Calculated properties

Compound	Case	Theory	Remark	Harmonic wavenumber of the lowest mode in the band [cm^-1]	ω_harm (highest mode of the band) [cm^-1]
alpha-cristobalite SiO2 (101) surface carrying 4.9 × 10¹⁴ single silanols/cm²	band of the antisymmetric Si-Cl stretch of Cl bonded to Si (2 modes per cell) at the reacting site after the step O-SiMe3* + SiCl4 → O-SiCl3* + SiMe3Cl (earlier: SiMe3(NMe2) binds at O-H and loses NMe2 as HNMe2), 1.6 nm² cell	r²SCAN+rVV10	such values missed their lab check in r2SCAN+rVV10; the product may have lower forms	606	614